Computed values

| formula | space group | theory | remark | ΔE_f [eV per atom] |
|---|---|---|---|---|
| C11H24Cl6Al2Te2 | No. 2 | rVV10 | - | -0.44 |
| In2CuNaSe4 | No. 121 | DFT-LDA | doubtful: it includes the strain energy of another functional's geometry | -0.54 |